Calculated properties

When Ga3Al2As5 in I-4m2 is calculated with WC, the orientationally averaged effective hole mass (harmonic average) is 0.114 m_0.

When TaNb<sub>2</sub>P<sub>3</sub> in Imm2 is calculated with PET-OMat-S (machine-learned potential), the atomic volume is 16.1 A^3/atom.

When RuIr in Cmmm is calculated with DFT-PBEsol, the formation energy from the elements is 0.47 eV/atom.

We ran DFT-PBE on MgTiO3 in P4mm (remark: doubtful) and found that its orientationally averaged effective hole mass (harmonic average) is 1.408 m_0.